Simulation summary

When MgLa2O2Se2 (P-4m2, no. 115) is calculated with r²SCAN, the total (electronic + ionic) dielectric constant is 16.0. We ran r²SCAN+rVV10 and HSE06 on Fe2CsS3 (Cmcm, no. 63) and found that its total (electronic + ionic) dielectric constant is 7.6.